Simulation summary

| Compound | Symmetry | Case | Theory | Remark | Result |
|---|---|---|---|---|---|
| exchange reaction CuCl(g) + Si2H6(g) → CuH(g) + SiH3SiH2Cl(g) | - | - | transition-state theory with Eckart tunneling on r2SCAN-D4//ωB97X-D3(BJ) | not checked against measurements | log₁₀[k∞(100 °C)/(cm³ molec⁻¹ s⁻¹)] -12.7; log₁₀[k∞(200 °C)/(cm³ molec⁻¹ s⁻¹)] -11.9; log₁₀[k∞(300 °C)/(cm³ molec⁻¹ s⁻¹)] -11.4; log₁₀[k∞(400 °C)/(cm³ molec⁻¹ s⁻¹)] -11.1 |
| alpha-quartz SiO2 | P3221 | C on O's site, net spin 1 μB at charge +1 and 2 μB at charge 0, in a metastable form at charge 0 | HISS | one charge is never the lowest (negative U); one vibration describes it poorly; from an extrapolated curve; such values missed their lab check | Huang-Rhys parameter for charge state 0, from the relaxed geometry of charge state +1 190 |
| (100)-oriented Si0.5Ge0.5 in the 2×1 dimer reconstruction with one chemisorbed H at every dimer atom | - | Cl atom (in Cl2Si; bonded to Si; one of 2 alike) of reacted SiCl2 (inserted into a surface Ge-Si bond), adsorbate coverage of 0.82 per nm² | r2SCAN ΔSCF on r2SCAN+rVV10 geometries | not checked against measurements; one random arrangement of the alloy; other products may be lower | ΔEB(Cl 2p3/2) relative to Si-bonded Cl in SiCl2 gas -2.04 eV; initial-state component of the Cl 2p3/2 binding energy shift with respect to Cl bound to Si in gaseous SiCl2 -0.26 eV; Cl 2p3/2 core-level shift minus its initial-state part, relative to Cl bonded to Si in gas-phase SiCl2 -1.78 eV |
| gas-phase reaction BH2(OMe) → BH3 + HCHO | - | - | CCSD(T)//ωB97M-V | not checked against measurements | ΔH^‡(298 K), single step 238.6 kJ mol⁻¹ |